Simulation summary

CrSi2N4 (Fd-3m)
functional: DFT-r2SCAN
maximum atomic magnetic moment μ_max: 1.62 Bohr magnetons
saturation magnetisation μ_0M_s: 0.00 T
energy change from FM to the most stable non-FM ordering: -12 meV per magnetic atom

(100)-oriented Ag4TeO5 surface (C2/c)
functional: DFT-r2SCAN
E_surf: 0.52 J/m^2